First-principles data

[r2SCAN on HSE06 geometries] α-Al2O3 (space group R-3c), C on O's site next to Hf on Al's site, charge 0, spin 1/2, about C1 symmetry, nucleus: O with 4 Al at 1.87 to 1.94 Å, 2.83 Å from the atom with the most spin (remark: the sign means little, as η is near 1): ¹⁷O NQCC = 2.05 MHz
[DD-PBE0 on HSE06 geometries] monoclinic HfO₂ (space group P2₁/c), Lu at the Hf position neighboring Al at the Hf position (LuHf–AlHf), charge -1, spin 1/2, about C1 symmetry, nucleus: O with 3 Hf at 2.04 to 2.13 Å, 4.92 Å from the atom with the most spin (remark: this charge is never the stable one; the sign means little, as η is near 1): ¹⁷O NQCC = -0.63 MHz